monoclinic CoIr₅ (P2/m, #10) by WC -> computed bandgap energy 0.00 eV
hexagonal ZnPt₂Sc (P6₃/mmc, #194), (112̄0) face, slab thickness = 10.6 Å by r2SCAN+SOC -> WF 4.44 eV
monoclinic Pb₄O₂SBr₂ (C2/m, #12) by HLE16 -> computed minimum direct band gap 2.775 eV
tetragonal AlRh₄La₂Ge₃ (P4̄m2, #115) by GGA-PBEsol -> mean density of states in a window of roughly ±0.4 eV centred on E_F 0.637 states/eV per atom
monoclinic Sn₂BaTe₃ (C2/c, #15), (001) face, slab thickness = 8.7 Å by r²SCAN -> ionisation energy 4.60 eV
triclinic RuCd₅Te₆ (P1, #1), closely spaced dopants by HSE06 (remark: doubtful: it includes the strain energy of another functional's geometry) -> E(pair) − E(isolated defects) -0.723 eV
hexagonal Al₆Zn₂Ni (P6̄2m, #189) by MACE-MPA-0 (machine-learned potential) -> formation energy from the elements -0.14 eV per atom
monoclinic ordered NbAs₀.₂₅P₀.₇₅ (Cm, #8), As-site C (site 1 of 2), 1-in-4 replacement by BEEF-vdW (remark: doubtful: the average over energy may be far from the value at the Fermi level itself, and can even change the other way) -> mean density of states in a window of roughly ±0.4 eV centred on E_F 0.384 states/eV per atom